DFT results

crystal; symmetry; system; method; remark; result
monoclinic Zn2Ca3Sr2; C2/m, monoclinic; -; r²SCAN; -; shortest interatomic contact 3.150 Å
rhombohedral GaMg3Ca2; R-3m, rhombohedral; Sn on the Ga site, on 1 of 4 sublattice sites; r²SCAN; -; "unit-cell edge length a 6.019 Å; c-axis length 14.93 Å; mean distance between the dopant and its 6 nearest neighbours 3.100 Å; relative variation of the volume per atom 1.268 %"
Ga5PAs4; I-4m2; (100) surface, 4.0 Å film; HSE06; -; VBM depth below vacuum 5.68 eV
cubic InHf6Sb; Pm-3, cubic; Pb on the Sb site, on 1 of 4 sublattice sites; AM05; -; DOS near EF (about ±0.4 eV) 1.069 states/eV per atom
(10-10)-oriented trigonal FeMg2BaH8 surface; P-3m1, trigonal; 3.9 Å thick; HISS; -; computed Eg^dir 4.425 eV
hexagonal SnLaMg; P63/mmc, hexagonal; neutral vacant La site (site 1 of 2), relative to the pure elements, supercell of 36 atoms; r²SCAN; doubtful: it includes the strain energy of another functional's geometry; formation energy 3.25 eV
cubic barium iron tantalate; Fm-3m, cubic; -; r2SCAN+rVV10; not the ground state; maximum spin magnetic moment on a single atom 4.088 μB
CrPS3Te; C2/m; sheet, 2 layers; rVV10; -; electron effective mass 0.47 mₑ
Ir8Pt; I4/mmm; (100) surface, 12.2 Å film; PBEsol; -; surface energy per unit area 3.37 J/m^2
Sc2NiAl8; P4/mmm; neutral Ni-on-Sc antisite, 44-atom cell, from the pure elements; LDA; doubtful: it includes the strain energy of another functional's geometry; formation energy 2.02 eV
(110)-oriented tetragonal ZnCa4Ba surface; P4/mmm, tetragonal; 8.1 Å thick; r²SCAN; -; surface energy per unit area 0.45 J/m^2
monoclinic Ni2Pt4Fe3; C2/m, monoclinic; -; PBEsol; -; "DOS near EF (about ±0.2 eV) 0.871 states/eV per atom; spin polarisation in the vicinity of the Fermi level -37.08 %; maximum spin magnetic moment on a single atom 3.032 μB"
CaMg3CuSe5; Imm2; -; PBEsol; -; DOS near EF (about ±0.4 eV) 0.365 states/eV per atom
monoclinic Ag4PtNb; P2/m, monoclinic; -; SCAN+rVV10; -; DOS near EF (about ±0.4 eV) 0.583 states/eV per atom
LiMnO4; Cmcm; Na substituting for Li, 1 in 8; HSE06; -; "computed widest gap in the density of states around EF 2.904 eV; computed highest occupied to lowest unoccupied eigenvalue gap 2.904 eV"
orthorhombic IrCoLa; Imma, orthorhombic; -; r²SCAN; -; "crystal density 12.39 g/cm^3; average nearest-neighbour interatomic distance 2.751 Å; unit-cell edge length a 5.211 Å; unit cell dimension b 5.470 Å; c-axis length 7.336 Å; mean Ir–neighbor distance (6 nearest neighbors) 2.667 Å"